{"formula": "CaCl₂", "sg": "R3̄m", "xc": "vdW-DF-C09", "remark": "without LO-TO splitting", "highest zone-center phonon frequency [cm⁻¹]": 232}